DFT results

- ordered Cd₀.₅Zn₀.₅GeAs₂ in I-4, conduction-band electrons: HSE06+SOC highest power factor over relaxation time (with a coefficient of at least 100 microvolt per K, 300 K) 0.84 ×10¹⁰ W/(m K² s), highest power factor over relaxation time (with a coefficient of at least 100 microvolt per K, 600 K) 2.4 ×10¹⁰ W/(m K² s)
- delafossite copper aluminum oxide in R-3m, conduction-band electrons: r2SCAN+SOC highest power factor over relaxation time (300 K) 4.6 ×10¹⁰ W/(m K² s), highest power factor over relaxation time (600 K) 16 ×10¹⁰ W/(m K² s), highest power factor over relaxation time (900 K) 39 ×10¹⁰ W/(m K² s)